First-principles data

| Formula | Space group | System | Functional | Remark | Result |
|---|---|---|---|---|---|
| molybdenum silicide (MoSi2) | I4/mmm, #139 | Ta on the Si site | PBEsol on r2SCAN geometries | not checked against measurements; may not be converged with the cell's size | heat of solution of tantalum (references: bulk Ta and bulk Si) 2.56 eV |
| an isolated pair of neutral Zr and In atoms | - | lowest electronic state found | scalar-relativistic r2SCAN | - | highest occupied orbital eigenvalue ε_H at 2.2 Å -3.81 eV; highest occupied orbital eigenvalue ε_H at 2.4 Å -3.79 eV; highest occupied orbital eigenvalue ε_H at 2.6 Å -3.73 eV |
| C dangling bond (backed by three Si, a C adatom on the hollow site) near the interface of SiO2 on the polar faces of 4H-SiC (model 4) | - | 0.5 Å into the amorphous SiO2 from interface 1, the Si face, (0001), of 4H-SiC against SiO2, total charge 0, reaction: C• + H2 → C-H + H | RPBE | one path at one site in one model; the released atom ends up bonded, not free; the same calculation in HSE06 missed its lab check | energy change from the isolated neutral dangling bond and gaseous H2 to the initial state 0.30 eV; transition-state energy relative to the isolated neutral dangling bond and gas-phase H2 0.69 eV; energy change from the isolated neutral dangling bond and gaseous H2 to the final state -1.70 eV; asymptotic reaction energy (separated reactants to separated products) 0.14 eV |
| Ge–Si bond cleavage in Ge(SiH3)(OH)2-SiH3 (a cluster model of SiGe) by OH⁻ in aqueous solution | - | 3 further explicit waters, etchant at 1 mol/L, associative path | r2SCAN-D4/SMD//B3LYP-D4 | this method missed its lab check; the change with temperature is unreliable; ωB97M-V's barriers for Ge and SiGe are far above those from measured etch rates | log10 of the Eyring rate constant per bond (s⁻¹) at 80 °C and 1 M etchant 0.7 |
| Pca2₁ HfO2 with 18.8% Dy on cation sites, compensated by vacancies on 4.69% of O sites | - | stress-free, one quasi-random Hf26Dy6O61 cell, single domain, axis 1 the long one and 3 along the polarization as counted from fluorite | HSE06 hybrid DFT | not checked against measurements; the polar phase is strongly distorted | elastic stiffness C44 77 GPa; elastic stiffness C55 59 GPa; elastic stiffness C66 80 GPa |
| gas-phase reaction AlMe2(Me-amd) → AlMe2 + Me-amd | - | Me-amd: N,N'-dimethylacetamidinato | a collision-limit estimate on PBE0-D3(BJ) | not checked against measurements | upper bound on log10(k∞/s⁻¹) at 200 °C -33.2; upper bound on log10(k∞/s⁻¹) at 300 °C -24.0; upper bound on log10(k∞/s⁻¹) at 400 °C -17.5 |
| wurtzite AlN | - | complex formed by Ga on the Al site and the H interstitial, charge +1, Cs symmetry, local vibrational mode: the only one, mainly a stretch of N-H | RPBE at r2SCAN's lattice | the structure may be metastable in r2SCAN | harm. freq. 3532 cm-1 |
| H at an interstitial site in amorphous In-Ga-Zn oxide (In:Ga:Zn = 4:2:3 at. ratio) | - | charge -1, with H bonded to In at 1.77 Å, In at 2.18 Å, and 2.38 Å from the nearest O | r2SCAN meta-GGA | a learned potential made the glass; this method's wavenumbers just missed their lab check | wavenumber of the stiffest harmonic H mode 1558 cm-1; net Bader charge of H -0.43 e |
| reaction SiFCH3* → CH3* + SiF* on Si-terminated IrSi(011) (axes b < a < c) | - | - | RPBE//rev-vdW-DF2 | not checked against measurements | reaction energy with each species adsorbed separately -0.02 eV |
| 4H-SiC | - | Ti on the Si site, on the quasi-cubic site of Si, net spin 0 μB at charge 0 and 1 μB at charge -1 | DD-r2SCAN | such barriers missed their lab check, and real ones can be far lower | E_b,n (classical, CC diagram, q = 0 before capture) 0.00 eV; E_b (Marcus), electron capture, q = 0 0.00 eV |
| pristine Mo(110) | - | reaction MoCl5 → MoCl4* + Cl* at a full inhibitor layer of benzaldehyde (bound by benzaldehyde → C7H5O* + ½ H2; 2.0 per nm²), less one molecule per cell,, 1.54 nm² cell | r2SCAN+rVV10 | not checked against measurements; other bonds change too | energy of the adsorbed products relative to the separated reactants -7.38 eV |
| intermetallic Pt2Al | Pnma, #62 | r2SCAN structure, axes b < a < c | HSE06 + Boltzmann transport with a constant relaxation time | the same calculation in r2SCAN missed its lab check on Hall coefficients for a constant mean free path; a component's sign depends on the scattering that is assumed | low-field Hall coefficient R_0 for H ∥ a at T = 295 K 3.12 ×10⁻¹⁰ m³/C; ordinary Hall coefficient for B ∥ b and ω_cτ ≪ 1 at 295 K (R_H < 0 for electrons) 1.00 ×10⁻¹⁰ m³/C; weak-field ordinary Hall constant at 295 K for a c-axis field (positive if hole-like) 3.25 ×10⁻¹⁰ m³/C; ordinary Hall effect (OHE) coefficient averaged over orientations at 295 K (weak field, negative for electrons) 2.46 ×10⁻¹⁰ m³/C |
| Si(100) (2×1) reconstructed surface with every dimer atom capped by one H | - | AsH3 adsorbed, 1.18 nm² cell | transition-state theory on HSE06-D3(BJ)//r2SCAN+rVV10 | not checked against measurements | log10 of the rate coefficient for molecular desorption in s⁻¹ at 150 °C 11.9; log10 of the rate coefficient for molecular desorption in s⁻¹ at 250 °C 12.4; log10 of the rate coefficient for molecular desorption in s⁻¹ at 350 °C 12.7; log10 of the rate coefficient for molecular desorption in s⁻¹ at 450 °C 12.9 |
| single Ru adatom at an A step (with a square microfacet), with Sn in every third site of its edge, of Ru(0001) | - | - | r2SCAN+rVV10 | this method missed its lab check on barriers; the adatom is metastable, as it's lower once it enters or rearranges the surface; the saddle is unconfirmed; functionals disagree on its spin; the slab's magnetism may be an artefact; the added element's arrangement is assumed | barrier to adatom hopping along the ascending step edge, on the lower terrace side 1.278 eV |
| solid Sn(C12H28NP2Te2)2 (C12H28NP2Te2 has SMILES CC(C)P(=[Te])(N=P([Te-])(C(C)C)C(C)C)C(C)C) | - | molecular crystal, space group C2/c, 4 formula units per primitive cell | rev-vdW-DF2 | this method missed its lab check on differences between like compounds; this functional's sublimation energies depend on the pseudopotentials | static sublimation energy without vibrational contributions 226.5 kJ/mol; approximate solid-to-gas enthalpy change at 298 K (static energy change − 2RT) 221.6 kJ/mol; E_coh (relative to isolated molecules at the in-crystal geometry) 256.6 kJ/mol; energy change on relaxing an isolated molecule from its crystal geometry -30.1 kJ/mol |
| NiAl | Pm-3m | interstitial F, under 1 bar of F2, if no compound forms | PBEsol on rescaled r2SCAN geometries | not checked against measurements | base-10 logarithm of the solid solubility of fluorine at 100 °C in atoms per matrix atom -7.1; base-10 logarithm of the solid solubility of fluorine at 400 °C in atoms per matrix atom -5.5; base-10 logarithm of the solid solubility of fluorine at 800 °C in atoms per matrix atom -4.7 |